Simulation summary

According to r²SCAN, F at the coincidence boundary between Rh (111) and Ti (0001) (most stable site, one solute atom per 1.00 nm², matched at 16:13 surface cells, rotated by 13.9°, Ti strained by 1.6% and 1.6%) (remark: an idealized interface, with no sites tried inside the Ti; a lower structure may exist) has a shortest F-Ti distance from the solute of 2.00 Å, a Hirshfeld magnetic moment of the F solute of 0.00 μB and a Voronoi volume of the F solute of 11.8 Å³. At the r²SCAN level, F_i at the CoSi₂(111)/Ti(0001) CSL interface (Si-terminated CoSi₂) (most stable site, one solute atom per 0.86 nm², matched at 7:12 surface cells, rotated by 10.9°, Ti strained by -2.2% and -2.2%) (remark: an idealized interface, with no sites tried inside the Ti; the partner has distorted; the host has moments that may be an artifact; the interface was relaxed in a higher electronic state) shows a shortest F-Ti distance from the solute of 2.21 Å, a Hirshfeld magnetic moment of the F solute of 0.01 μB and a Voronoi volume of the F solute of 11.5 Å³. According to r²SCAN, interstitial F at the coincidence interface of tetragonal MoSi2(110) with Ti(0001) (most stable site, one solute atom per 0.71 nm², matched at 4:9 surface cells, rotated by 0.1°, Ti strained by 2.8% and 2.5%) (remark: an idealized interface, with no sites tried inside the Ti) has a shortest F-Ti distance from the solute of 1.99 Å, a Hirshfeld magnetic moment of the F solute of 0.00 μB and a Voronoi volume of the F solute of 12.0 Å³.